Computed values

crystal  case  theory  remark  surface energy [J/m2]
fct FePt  (110) surface plane, 7.6 Å thick film  WC  doubtful: it includes the strain energy of another functional's geometry  2.53